Crystal  Space group  Case  Theory  Average nearest-neighbor distance [Å]  Slab thickness between the outermost nuclei [Å]  Shortest interatomic contact [Å]
Zr4CAs4  I4/mmm  (100) surface, 4.6 Å film  PBEsol  2.412  2.935  1.986